Calculated properties

r2SCAN meta-GGA run on Al2As2GaInSb2 [#8], +3.6% uniaxial strain along [010], other dimensions held (remark: without LO-TO splitting) finished: highest phonon wavenumber at q = 0 (without LO–TO splitting) = 328 1/cm
r2SCAN meta-GGA run on Al3ScZn2 [#191] (remark: without LO-TO splitting) finished: highest phonon wavenumber at q = 0 (without LO–TO splitting) = 454 1/cm
r2SCAN meta-GGA run on AlLaLi2O4 [#121], +2.4% biaxial strain in the (110) plane, other dimensions held (remark: without LO-TO splitting) finished: highest phonon wavenumber at q = 0 (without LO–TO splitting) = 670 1/cm
DFT (PBEsol) run on In2N5Sc3 [#71] (remark: without LO-TO splitting) finished: highest phonon wavenumber at q = 0 (without LO–TO splitting) = 603 1/cm
rVV10 run on bcc SF6 [Im-3m], at 8 GPa (remark: without LO-TO splitting) finished: highest phonon wavenumber at q = 0 (without LO–TO splitting) = 836 1/cm
HSE06 hybrid DFT run on SrCoO6I [P312], on the lattice of SrRhO6I (remark: without LO-TO splitting) finished: highest phonon wavenumber at q = 0 (without LO–TO splitting) = 706 1/cm
PET-OMat-S+D3(BJ) (machine-learned potential) run on AlBr2I [#2] (remark: without LO-TO splitting) finished: highest phonon wavenumber at q = 0 (without LO–TO splitting) = 442 1/cm
r2SCAN+rVV10 run on S5SeTi3 [#8] (remark: without LO-TO splitting) finished: highest phonon wavenumber at q = 0 (without LO–TO splitting) = 373 1/cm